When La4Pb3 (I-43d) (r2SCAN structure) is calculated with r²SCAN (remark: its Fermi surface is small, so slight doping could change this greatly; it has a gap, or nearly one, in some functional, so may be no metal), the specific Sharvin conductance, (001) plane is 0.0118 ×10¹⁵ S/m², the specific Sharvin conductance, (110) plane is 0.0108 ×10¹⁵ S/m² and the specific Sharvin conductance, (111) plane is 0.0110 ×10¹⁵ S/m².